{"formula": "Cd₆Pb₂S₇Se", "sg": "P3m1, No. 156", "xc": "GLLB-SC", "electron effective mass m* [m_0]": 0.34}
{"formula": "Al5As4Sb", "sg": "I-4", "case": "+0.75% uniaxial strain along [001]", "xc": "PBEsol", "remark": "doubtful", "electron effective mass m* [m_0]": 0.31}
{"formula": "CS2", "sg": "Pa-3", "xc": "rev-vdW-DF2", "electron effective mass m* [m_0]": 2.07}
{"formula": "Ba₃OP₂Zn", "sg": "P4/mmm, No. 123", "xc": "optB88-vdW", "remark": "doubtful", "electron effective mass m* [m_0]": 0.45}
{"formula": "C₇H₈N₄Te", "sg": "P2₁, No. 4", "xc": "rVV10", "remark": "doubtful: the cell isn't fully relaxed", "electron effective mass m* [m_0]": 4.53}
{"formula": "Cs₂F₆NNa", "sg": "Fm3̄m, No. 225", "case": "at 3 GPa", "xc": "PBEsol", "electron effective mass m* [m_0]": 1.48}
{"formula": "C₂O₆P₂S₂", "sg": "C2/c, No. 15", "case": "at 6 GPa", "xc": "r²SCAN+D3(BJ)", "remark": "doubtful: two programs disagree under rVV10", "electron effective mass m* [m_0]": 1.14}
{"formula": "YGaB2O6", "sg": "R-3", "xc": "r²SCAN", "electron effective mass m* [m_0]": 0.66}
{"formula": "Cd₅MgTe₇Zn", "sg": "R3m, No. 160", "case": "+1% uniaxial strain along [11-20]", "xc": "r²SCAN", "electron effective mass m* [m_0]": 0.11}
{"formula": "BeHg₃S₄", "sg": "P4̄3m, No. 215", "case": "at 2 GPa", "xc": "PBEsol", "electron effective mass m* [m_0]": 0.09}
{"formula": "manganese dicyanamide", "sg": "P4₂/mnm, No. 136", "xc": "LDA", "remark": "not the ground state", "electron effective mass m* [m_0]": 1.35}
{"formula": "C₁₄H₁₄N₄O₆", "sg": "P1̄, No. 2", "xc": "rVV10", "remark": "doubtful: the cell isn't fully relaxed", "electron effective mass m* [m_0]": 4.21}
{"formula": "Mg2Zn4SeTe5", "sg": "P3m1", "xc": "HSE06", "electron effective mass m* [m_0]": 0.19}
{"formula": "CsIF", "sg": "I4/mmm", "xc": "WC", "electron effective mass m* [m_0]": 0.89}
{"formula": "CFN", "sg": "Imm2, No. 44", "case": "at 2 GPa", "xc": "rSCAN", "electron effective mass m* [m_0]": 0.76}
{"formula": "Ge₂O₆SnZr", "sg": "Pm, No. 6", "xc": "PBEsol", "electron effective mass m* [m_0]": 0.72}
{"formula": "C₁₂H₈AuN₅O₃", "sg": "C2, No. 5", "case": "-0.75% biaxial strain in the (001) plane", "xc": "HSE06+D3(BJ)", "electron effective mass m* [m_0]": 3.19}
{"formula": "LiRhS₂", "sg": "R3̄m, No. 166", "xc": "LDA", "electron effective mass m* [m_0]": 0.72}
{"formula": "C₃₀H₃₆Br₂N₂O₄", "sg": "P1̄, No. 2", "xc": "TM", "remark": "doubtful", "electron effective mass m* [m_0]": 4.17}
{"formula": "BaSbTe2F", "sg": "P21/c", "xc": "r²SCAN+D3(BJ)-ATM", "electron effective mass m* [m_0]": 0.35}
{"formula": "SnO", "sg": "Pca21", "case": "-1.5% uniaxial strain along [100]", "xc": "LAK", "electron effective mass m* [m_0]": 0.46}
{"formula": "HfTi2SiO8", "sg": "Pmmn", "xc": "GAM", "electron effective mass m* [m_0]": 1.66}
{"formula": "Br₄Cs₃Rb", "sg": "Im3̄m, No. 229", "xc": "PBEsol", "electron effective mass m* [m_0]": 0.33}
{"formula": "HgN2", "sg": "C2/m", "xc": "r²SCAN", "electron effective mass m* [m_0]": 0.21}
{"formula": "α-cadmium diphosphide", "xc": "vdW-DF-cx", "electron effective mass m* [m_0]": 0.50}
{"formula": "α-boron oxide", "sg": "P3₁21, No. 152", "xc": "GLLB-SC", "remark": "doubtful: the k-points may have missed a band edge, or a crossing of bands", "electron effective mass m* [m_0]": 1.78}
{"formula": "BaGa2Se4", "sg": "Cccm", "xc": "PBEsol", "electron effective mass m* [m_0]": 0.35}
{"formula": "Al4PAsBiSb", "sg": "Pm", "xc": "PBEsol", "remark": "doubtful: the gap is so narrow that the bands may be inverted", "electron effective mass m* [m_0]": 0.10}
{"formula": "AgAuK₂Se₂", "sg": "C2/m, No. 12", "case": "on the lattice of K2AgAuS2", "xc": "r²SCAN", "electron effective mass m* [m_0]": 0.39}
{"formula": "Al3AuO6", "sg": "P-1", "case": "at 2 GPa", "xc": "r²SCAN", "electron effective mass m* [m_0]": 2.39}
{"formula": "Ga₂STe₂", "sg": "Imm2, No. 44", "xc": "r²SCAN", "electron effective mass m* [m_0]": 0.31}
{"formula": "Bi₄GeSe₈Sn", "sg": "R3m, No. 160", "xc": "PBEsol", "electron effective mass m* [m_0]": 0.25}